Calculated properties

| Crystal | Symmetry | Functional | Remark | Density of states within about 0.2 eV of the Fermi level [states/eV per atom] |
|---|---|---|---|---|
| NbSrF6 | Fm-3m, cubic | r2SCAN meta-GGA | doubtful: the average over energy may be far from the value at the Fermi level itself, and can even change the other way | 1.821 |
| WV2Si6 | C222, orthorhombic | rMS-RPBEl | - | 0.443 |